DFT results

DFT (PBEsol) run on MgTaNbO₆ (space group P4̄2₁m), point defect W_Nb, on 1 of 4 sublattice sites (remark: doubtful: differences from other cells or methods may come from unequal k-meshes, smearings or other settings) finished: highest spin magnetic moment among all atomic sites = 0.185 μ_B
r2SCAN+D3(BJ) run on HfTa4C5 (space group C2/m), neutral C vacancy (next to 2 Hf and 4 Ta), 30-atom cell, from the pure elements (remark: doubtful: it includes the strain energy of another functional's geometry) finished: defect formation enthalpy ΔH_f = 1.15 eV
DFT-LDA run on InI, (010)-oriented film, about 12 Å thick, with sodium in place of the outermost indium finished: calculated minimum direct band gap = 1.425 eV
r2SCAN meta-GGA run on marcasite-type FeSe₂ (100) surface (space group Pnnm), t_film = 21.2 Å finished: calculated band gap = 0.00 eV [observed: bulk FeSe2 (orthorhombic, Pnnm): band gap 1.0 eV]